First-principles data

* one Ne atom on free-standing monolayer H-phase MoS$_2$ with the closest cross-face pair of S vacancies: transition-state theory on HSE06-D3(BJ) on r2SCAN+rVV10 geometries (remark: not checked against measurements; bonds of the sheet break open; assumes that the spin changes freely; rough, by a factor of ten or more; no tunnelling) log₁₀ of the per-pore translocation rate in s⁻¹ from gas at 25 °C and 1 bar -87.0, log₁₀ of the per-pore translocation rate in s⁻¹ from gas at 400 °C and 1 bar -35.1